Calculated properties

Compound & System & Theory & Remark & Reacting H-N distance at the transition state [Å] & Reacting Hf-O distance at the transition state [Å] & Reacting O-H distance at the transition state [Å] & Reacting Hf-N distance at the transition state [Å] \\
\hline
non-crystalline HfO$_2$ with 6.7 surface OH groups per square nanometer & reaction O-H* + Hf(NMe2)4 → O-Hf(NMe2)3* + HNMe2 (Hf(NMe2)4 = tetrakis(dimethylamido)hafnium) at a full inhibitor layer of 3-hexyne (bound by hexyne + H* → C6H11*; 2.5 per nm²), less one molecule per cell,, 1.19 nm² cell & r2SCAN+rVV10 & one patch of a glass that a learned potential made & 1.51 & 2.46 & 1.09 & 2.19 \\